Computed values

crystal, space group, case, functional, remark, result
Ru, P6_3/mmc, "Cu_Ru + H_i defect complex, supercell of 96 sites, pair distance 1.89 Å, 4 shared host neighbours, H with 5 neighbouring Ru", RPBE on rescaled r2SCAN geometries, not checked against measurements, binding energy (positive for attraction) 0.050 eV
Ir, Fm-3m, "chlorine-oxygen complex with each atom occupying its own iridium vacancy in an off-centre position, 108-atom host supercell", PBEsol on rescaled r2SCAN geometries, "the same calculation in r2SCAN missed its lab check on indium's pairs in Cu and Ag; may include binding to the vacancies beside the guests; the two sharing one site, which wasn't tried, may be lower; the interaction reaches far, so further shells and periodic images may matter", E_bind for the most energetically favourable geometry found (positive if bound) 1.740 eV
single V atom on freestanding 1H-WSe2 monolayer with two adjacent Se vacancies in the top Se layer, -, -, rev-vdW-DF2 on r2SCAN+rVV10 geometries, the same calculation in r2SCAN+rVV10 missed its lab check, "depth of the deepest binding site below the free-atom energy (positive if bound) 4.48 eV; ΔE_TS for atom permeation, referenced to the gas-phase atom -1.83 eV; energy of the lowest-energy site referenced to the adatom on the pristine sheet -2.71 eV; energy of the penetration transition state referenced to the adatom on the pristine sheet -0.07 eV"
one Sc atom on free-standing graphene with a 555-777 divacancy, -, -, rev-vdW-DF2 on r2SCAN+rVV10 geometries, the same calculation in r2SCAN+rVV10 missed its lab check, "depth of the deepest binding site below the free-atom energy (positive if bound) 3.65 eV; ΔE_TS for atom permeation, referenced to the gas-phase atom 1.37 eV; energy of the lowest-energy site referenced to the adatom on the pristine sheet -2.10 eV; energy of the penetration transition state referenced to the adatom on the pristine sheet 2.92 eV"
"lone lead adatom on suspended monolayer 1H-WSe2 with one W and three of its coordinating Se atoms missing, cut from the upper surface", -, -, r2SCAN+rVV10, this method missed its lab check, "depth of the deepest binding site below the free-atom energy (positive if bound) 3.02 eV; ΔE_TS for atom permeation, referenced to the gas-phase atom -1.75 eV; formation energy at the most stable site, referenced to bulk Pb 0.08 eV; energy relative to bulk Pb at the transition state for passing through 1.35 eV; energy of the lowest-energy site referenced to the adatom on the pristine sheet -2.10 eV; energy of the penetration transition state referenced to the adatom on the pristine sheet -0.83 eV"
Mo, Im-3m, "Cu–Cu solute pair (both atoms on Mo lattice sites), cell with 108 lattice sites, actual separation 3.24 Å, nominal site separation 3.15 Å, 4 mutual host neighbours", RPBE on rescaled r2SCAN geometries, the same calculation in r2SCAN missed its lab check on indium's pairs in Cu and Ag, binding energy (positive for attraction) -0.031 eV
Cu, Fm-3m, "Mn-P complex formed by replacing two Cu atoms with one Mn and one P, 108-atom host supercell", PBEsol on rescaled r2SCAN geometries, the same calculation in r2SCAN missed its lab check on indium's pairs in Cu and Ag, E_bind for the most energetically favourable geometry found (positive if bound) 0.115 eV
Co, Fm-3m, "Ti_Co + N_i defect complex, supercell of 108 sites, pair distance 1.93 Å, 4 shared host neighbours, N with 5 neighbouring Co", RPBE on rescaled r2SCAN geometries, not checked against measurements, binding energy (positive for attraction) 0.372 eV